First-principles data

monoclinic Sn3S4Se2 (C2/m)
functional: r2SCAN+D3(BJ)
formation energy from the elements: -0.5 eV per atom

tetragonal WZr4Ge3 (I4/mcm)
functional: GGA-PBEsol
single-crystal elastic constant C33: 300.7 GPa
single-crystal elastic constant C44: 50.94 GPa
highest Γ-point phonon frequency of the simulation cell: 271.3 cm^-1
Poisson's ratio (Voigt–Reuss–Hill average): 0.284
longitudinal wave velocity of the polycrystalline aggregate: 5.447 km s⁻¹
isotropic aggregate V_S: 2.991 km s⁻¹

rhombohedral Ni3PdCo (R3m), (11-20) surface plane, 3.8 Å film
functional: DFT-LDA
remark: doubtful: it includes the strain energy of another functional's geometry
surface energy γ: 2.9 J m-2

orthorhombic AgYSrSe3 (Cmcm), substitutional S impurity at the Se site (5-fold site), 1 in 18
functional: PET-MAD-S 1.6 (machine-learned potential)
energy of substitution: -0.2 eV

B2 MnNi (Pm-3m), substitutional W impurity at the Mn site, 12.5% W
functional: DFT-LDA
density of states N(E) averaged over approximately E_F ± 0.4 eV: 1.290 states/eV per atom
DOS spin polarization near E_F: -19.72 %
total spin magnetic moment of the cell: 25.02 μ_B
maximum spin magnetic moment on a single atom: 3.066 μ_B

orthorhombic GaTi4C2 (Cmcm), neutral Ga-on-C antisite, 42-atom cell, from the pure elements
functional: HSE
remark: doubtful: it includes the strain energy of another functional's geometry
defect formation energy: 3.9 eV

trigonal CoRu2 (P-3m1), (0001) surface plane, 18.9 Å film
functional: r²SCAN
remark: doubtful
surface energy γ: 2.5 J m-2

tetragonal NiCo4Rh2Ir (I4/mmm)
functional: BEEF-vdW
remark: doubtful: it includes the strain energy of another functional's geometry
energy relative to the composition-weighted average of IrRh2Ni5 and IrRh2Co5 in their I4/mmm forms: -2.837 meV per atom

rhombohedral Al12Ni3CuNb8 (R-3m)
functional: SOGGA
remark: doubtful: it includes the strain energy of another functional's geometry
energy relative to the composition-weighted average of Nb2CuAl3 and Nb2NiAl3 in their R-3m forms: 0.714 meV per atom

ilmenite nickel titanium oxide (R-3)
functional: r²SCAN
calculated E_g: 2.1 eV

orthorhombic Al2GaAs3 (Cmc2_1), (100) surface plane, 12.0 Å film
functional: PBEsol+D3(BJ)
electron affinity (EA): 3.9 eV

orthorhombic CuCd2MgO4 (Cmmm)
functional: GGA-PBEsol
Voigt–Reuss–Hill shear modulus: 46.92 GPa
Young's modulus (Voigt–Reuss–Hill average): 126.4 GPa
highest Γ-point phonon frequency of the simulation cell: 523.2 cm^-1
maximum spin magnetic moment on a single atom: 0.559 μ_B
Poisson's ratio (Voigt–Reuss–Hill average): 0.347
longitudinal wave velocity of the polycrystalline aggregate: 5.483 km s⁻¹